Simulation summary

Compound & System & Theory & Remark & Molecular adsorption energy (negative if bound) [eV] \\
\hline
methyl-terminated amorphous SiO2 with residual OH (2.8 Si-CH3 and 1.4 OH per nm²), a model of SiOCH & RuO4 adsorbed on a full inhibitor layer of bis(dimethylamino)dimethylsilane (bound by SiMe2(NMe2)2 + H* → SiC4H12N* + C2H7N; 0.7 per nm²), 1.45 nm² of surface per supercell & r2SCAN+rVV10 & not checked against measurements; one patch of a glass that a learned potential made; the slab may have a lower form & -0.56 \\